Simulation summary

Q: What does SevenNet-0 (machine-learned potential) give for TaW2MoP4 [C2]?
A: The Voigt–Reuss–Hill shear modulus is 61.93 GPa, the polycrystalline Young's modulus (Hill) is 169.6 GPa, the Hill-averaged Poisson ratio is 0.369, the polycrystalline P-wave velocity is 5.282 km/s, the transverse wave speed cT in a polycrystalline solid is 2.403 km/s and the Debye temperature from elastic constants is 327.9 K.

Task: estimate the DFT (PBEsol) result for In4GaAs5 [I-4].
Answer: Voigt–Reuss–Hill shear modulus 28.74 GPa, polycrystalline Young's modulus (Hill) 73.99 GPa, single-crystal elastic constant C11 90.01 GPa, single-crystal elastic constant C12 38.35 GPa, single-crystal elastic constant C13 45.26 GPa and single-crystal elastic constant C33 83.62 GPa

Q: What does PET-MAD-S 1.6 (machine-learned potential) give for Ag₂HgSnS₄ [No. 121]?
A: The Voigt–Reuss–Hill shear modulus is 11.37 GPa, the polycrystalline Young's modulus (Hill) is 31.85 GPa, the single-crystal elastic constant C11 is 60.10 GPa, the single-crystal elastic constant C12 is 49.68 GPa, the single-crystal elastic constant C13 is 48.76 GPa and the single-crystal elastic constant C33 is 63.80 GPa.

Q: What does SevenNet-l3i5 (machine-learned potential) give for BaMgTeSe [No. 6]?
A: The Voigt–Reuss–Hill shear modulus is 15.34 GPa, the polycrystalline Young's modulus (Hill) is 40.27 GPa, the largest normal-mode wavenumber at the simulation cell's Brillouin-zone center is 211.0 cm-1, the ΔH_mix relative to BaMgTe₂ (R3m) and BaMgSe₂ (R3m) is 14.47 meV per atom, the Hill-averaged Poisson ratio is 0.313 and the polycrystalline P-wave velocity is 3.453 km/s.

Task: estimate the DFT (PBEsol) result for Ba2WO5 [C2/c].
Answer: Voigt–Reuss–Hill shear modulus 40.46 GPa, polycrystalline Young's modulus (Hill) 105.4 GPa, largest normal-mode wavenumber at the simulation cell's Brillouin-zone center 827.7 cm-1, Hill-averaged Poisson ratio 0.302, polycrystalline P-wave velocity 4.532 km/s and transverse wave speed cT in a polycrystalline solid 2.412 km/s

Q: What does DFT (PBEsol) give for KBa₂SbO₅ [No. 71]?
A: The Voigt–Reuss–Hill shear modulus is 28.29 GPa, the polycrystalline Young's modulus (Hill) is 76.11 GPa, the Hill-averaged Poisson ratio is 0.345, the polycrystalline P-wave velocity is 4.667 km/s and the transverse wave speed cT in a polycrystalline solid is 2.271 km/s.

Q: What does MACE-MPA-0 (machine-learned potential) give for ordered Ba₀.₅Sr₀.₅CdOS [No. 156]?
A: The Voigt–Reuss–Hill shear modulus is 19.01 GPa, the polycrystalline Young's modulus (Hill) is 50.55 GPa, the single-crystal elastic constant C11 is 77.38 GPa, the single-crystal elastic constant C12 is 38.00 GPa, the single-crystal elastic constant C13 is 35.79 GPa and the single-crystal elastic constant C33 is 70.85 GPa.

Task: estimate the PET-MAD-S 1.6 (machine-learned potential) result for RbKPdBr₃Cl [No. 6].
Answer: Voigt–Reuss–Hill shear modulus 7.77 GPa, polycrystalline Young's modulus (Hill) 19.27 GPa, largest normal-mode wavenumber at the simulation cell's Brillouin-zone center 292.9 cm-1, ΔH_mix relative to RbKPdBr₄ (Pmmm) and RbKPdCl₄ (Pmmm) -0.025 meV per atom, Hill-averaged Poisson ratio 0.241 and polycrystalline P-wave velocity 2.549 km/s

Q: What does PET-OMAD-S+D3(BJ) (machine-learned potential) give for In₃P₂As [No. 21]?
A: The Voigt–Reuss–Hill shear modulus is 29.18 GPa, the polycrystalline Young's modulus (Hill) is 76.22 GPa, the largest normal-mode wavenumber at the simulation cell's Brillouin-zone center is 335.4 cm-1, the Hill-averaged Poisson ratio is 0.306, the empirically estimated Vickers hardness is 4.406 GPa and the polycrystalline P-wave velocity is 4.475 km/s.

Task: estimate the DFT (PBEsol) result for ordered CaSe₀.₂₅Te₀.₇₅ [No. 160].
Answer: Voigt–Reuss–Hill shear modulus 2.90 GPa, polycrystalline Young's modulus (Hill) 8.42 GPa, single-crystal elastic constant C11 33.64 GPa, single-crystal elastic constant C12 25.12 GPa and single-crystal elastic constant C13 24.16 GPa

Task: estimate the PET-MAD-S 1.6 (machine-learned potential) result for Ca₃YAu₄Li₄ [No. 8].
Answer: Voigt–Reuss–Hill shear modulus 13.66 GPa, polycrystalline Young's modulus (Hill) 36.62 GPa, largest normal-mode wavenumber at the simulation cell's Brillouin-zone center 382.3 cm-1, ΔH_mix relative to CaAuLi (Imm2) and YAuLi (Imm2) -2.337 meV per atom, Hill-averaged Poisson ratio 0.340 and polycrystalline P-wave velocity 2.934 km/s

Task: estimate the MACE-MPA-0 (machine-learned potential) result for RbRhSe₂ [No. 166].
Answer: Voigt–Reuss–Hill shear modulus 24.55 GPa, polycrystalline Young's modulus (Hill) 62.98 GPa, single-crystal elastic constant C11 99.41 GPa, single-crystal elastic constant C12 32.62 GPa, single-crystal elastic constant C13 30.37 GPa and single-crystal elastic constant C33 61.40 GPa

Q: What does PET-MAD-S 1.6 (machine-learned potential) give for Mg₂Sc₂Cu₃ [No. 166]?
A: The Voigt–Reuss–Hill shear modulus is 29.43 GPa, the polycrystalline Young's modulus (Hill) is 76.03 GPa, the single-crystal elastic constant C11 is 108.8 GPa, the single-crystal elastic constant C12 is 68.14 GPa, the single-crystal elastic constant C13 is 19.18 GPa and the single-crystal elastic constant C33 is 121.1 GPa.

Task: estimate the SevenNet-l3i5+D3(BJ) (machine-learned potential) result for ordered Cd₀.₂₅Mg₀.₇₅S₀.₇₅Se₀.₂₅ [No. 25].
Answer: Voigt–Reuss–Hill shear modulus 15.09 GPa, polycrystalline Young's modulus (Hill) 41.53 GPa, Hill-averaged Poisson ratio 0.376, polycrystalline P-wave velocity 4.915 km/s, transverse wave speed cT in a polycrystalline solid 2.192 km/s and Debye temperature from elastic constants 255.9 K

Task: estimate the DFT (r2SCAN) result for delafossite ScCuO₂ [No. 166].
Answer: Voigt–Reuss–Hill shear modulus 46.83 GPa, polycrystalline Young's modulus (Hill) 127.1 GPa, single-crystal elastic constant C11 221.7 GPa, single-crystal elastic constant C12 72.25 GPa and single-crystal elastic constant C13 105.4 GPa

Q: What does SevenNet-0 (machine-learned potential) give for Na₃AuO [No. 221]?
A: The Voigt–Reuss–Hill shear modulus is 19.80 GPa, the polycrystalline Young's modulus (Hill) is 49.49 GPa, the single-crystal elastic constant C11 is 63.33 GPa, the single-crystal elastic constant C12 is 17.70 GPa, the single-crystal elastic constant C44 is 18.02 GPa and the Hill-averaged Poisson ratio is 0.249.

Q: What does vdW-DF2 give for Na₂ZnOTe [No. 123]?
A: The Voigt–Reuss–Hill shear modulus is 20.66 GPa, the polycrystalline Young's modulus (Hill) is 52.34 GPa, the single-crystal elastic constant C11 is 59.14 GPa, the single-crystal elastic constant C12 is 6.76 GPa, the single-crystal elastic constant C13 is 38.88 GPa and the single-crystal elastic constant C33 is 95.25 GPa.

Q: What does PET-OMAD-S (machine-learned potential) give for In₂AlNP₂ [No. 119]?
A: The Voigt–Reuss–Hill shear modulus is 40.69 GPa, the polycrystalline Young's modulus (Hill) is 105.7 GPa, the single-crystal elastic constant C11 is 158.5 GPa, the single-crystal elastic constant C12 is 37.23 GPa, the single-crystal elastic constant C13 is 69.00 GPa and the single-crystal elastic constant C33 is 121.4 GPa.

Task: estimate the PET-OMAD-S (machine-learned potential) result for CuGa₃Sb₂Te₂ [No. 115].
Answer: Voigt–Reuss–Hill shear modulus 24.58 GPa, polycrystalline Young's modulus (Hill) 63.54 GPa, single-crystal elastic constant C11 89.25 GPa, single-crystal elastic constant C12 23.39 GPa, single-crystal elastic constant C13 40.76 GPa and single-crystal elastic constant C33 71.07 GPa

Q: What does PET-OMAD-S (machine-learned potential) give for IrPtAl₂ [No. 67]?
A: The Voigt–Reuss–Hill shear modulus is 83.87 GPa, the polycrystalline Young's modulus (Hill) is 220.6 GPa, the Hill-averaged Poisson ratio is 0.315, the polycrystalline P-wave velocity is 4.897 km/s, the transverse wave speed cT in a polycrystalline solid is 2.545 km/s and the Debye temperature from elastic constants is 350.6 K.

Task: estimate the PET-OMAD-S+D3(BJ) (machine-learned potential) result for YTeI [Pmmn].
Answer: Voigt–Reuss–Hill shear modulus 16.37 GPa, polycrystalline Young's modulus (Hill) 41.14 GPa and Hill-averaged Poisson ratio 0.257

Q: What does MACE-MPA-0 (machine-learned potential) give for Sr₂PtAl₂Ga [No. 187]?
A: The Voigt–Reuss–Hill shear modulus is 23.97 GPa, the polycrystalline Young's modulus (Hill) is 61.74 GPa, the single-crystal elastic constant C11 is 92.32 GPa, the single-crystal elastic constant C12 is 49.05 GPa, the single-crystal elastic constant C13 is 26.02 GPa and the single-crystal elastic constant C33 is 65.02 GPa.

Q: What does DFT (r2SCAN) give for CrVO4-type GaPO₄?
A: The Voigt–Reuss–Hill shear modulus is 83.68 GPa, the polycrystalline Young's modulus (Hill) is 205.2 GPa, the Hill-averaged Poisson ratio is 0.226, the polycrystalline P-wave velocity is 7.307 km/s and the transverse wave speed cT in a polycrystalline solid is 4.349 km/s.

Task: estimate the SevenNet-l3i5 (machine-learned potential) result for Hf₃VP₄ [No. 156].
Answer: Voigt–Reuss–Hill shear modulus 54.32 GPa, polycrystalline Young's modulus (Hill) 144.2 GPa, single-crystal elastic constant C11 191.1 GPa, single-crystal elastic constant C12 102.6 GPa, single-crystal elastic constant C13 123.1 GPa and single-crystal elastic constant C33 170.2 GPa

Q: What does PET-MAD-S 1.6 (machine-learned potential) give for InGa₂AsBi₂ [No. 119]?
A: The Voigt–Reuss–Hill shear modulus is 23.36 GPa, the polycrystalline Young's modulus (Hill) is 59.50 GPa, the single-crystal elastic constant C11 is 75.89 GPa, the single-crystal elastic constant C12 is 23.44 GPa, the single-crystal elastic constant C13 is 32.70 GPa and the single-crystal elastic constant C33 is 64.54 GPa.

Q: What does MACE-MPA-0 (machine-learned potential) give for MgPb2SnSe2S2 [P2/m]?
A: The Voigt–Reuss–Hill shear modulus is 21.23 GPa, the polycrystalline Young's modulus (Hill) is 55.87 GPa, the largest normal-mode wavenumber at the simulation cell's Brillouin-zone center is 220.4 cm-1, the Hill-averaged Poisson ratio is 0.316, the polycrystalline P-wave velocity is 3.562 km/s and the transverse wave speed cT in a polycrystalline solid is 1.848 km/s.

Task: estimate the DFT (r2SCAN) result for LiMnBr₄ [No. 82].
Answer: Voigt–Reuss–Hill shear modulus 3.39 GPa, polycrystalline Young's modulus (Hill) 8.57 GPa, largest normal-mode wavenumber at the simulation cell's Brillouin-zone center 339.2 cm-1, max. atomic spin moment ms 3.799 μB, Hill-averaged Poisson ratio 0.265 and polycrystalline P-wave velocity 1.768 km/s

Q: What does rigid-ion Morse (force field) give for CaZn₄O₅ [No. 12]?
A: The Voigt–Reuss–Hill shear modulus is 80.92 GPa, the polycrystalline Young's modulus (Hill) is 204.3 GPa, the Hill-averaged Poisson ratio is 0.263, the polycrystalline P-wave velocity is 6.323 km/s, the transverse wave speed cT in a polycrystalline solid is 3.587 km/s and the Debye temperature from elastic constants is 549.8 K.

Q: What does MACE-MPA-0 (machine-learned potential) give for Ir₂PdGa₃ [No. 123]?
A: The Voigt–Reuss–Hill shear modulus is 42.66 GPa, the polycrystalline Young's modulus (Hill) is 119.2 GPa, the single-crystal elastic constant C11 is 277.3 GPa, the single-crystal elastic constant C12 is 128.7 GPa, the single-crystal elastic constant C13 is 181.8 GPa and the single-crystal elastic constant C33 is 211.2 GPa.

Q: What does MACE-MPA-0 (machine-learned potential) give for MnOsSi₄ [No. 123]?
A: The Voigt–Reuss–Hill shear modulus is 112.0 GPa, the polycrystalline Young's modulus (Hill) is 283.2 GPa, the single-crystal elastic constant C11 is 347.3 GPa, the single-crystal elastic constant C12 is 111.0 GPa, the single-crystal elastic constant C13 is 123.7 GPa and the single-crystal elastic constant C33 is 393.6 GPa.

Q: What does PET-OMat-S (machine-learned potential) give for ZnAlPSe [No. 160]?
A: The Voigt–Reuss–Hill shear modulus is 37.56 GPa, the polycrystalline Young's modulus (Hill) is 95.19 GPa, the single-crystal elastic constant C11 is 124.7 GPa, the single-crystal elastic constant C12 is 42.89 GPa, the single-crystal elastic constant C13 is 35.36 GPa and the single-crystal elastic constant C33 is 136.5 GPa.

Q: What does PET-OMat-S (machine-learned potential) give for Ni₅PtB₆ [No. 8]?
A: The Voigt–Reuss–Hill shear modulus is 55.62 GPa, the polycrystalline Young's modulus (Hill) is 151.9 GPa, the largest normal-mode wavenumber at the simulation cell's Brillouin-zone center is 741.1 cm-1, the ΔH_mix relative to PtB (R3̄m) and NiB (R3̄m) is 7.109 meV per atom, the Hill-averaged Poisson ratio is 0.365 and the polycrystalline P-wave velocity is 5.658 km/s.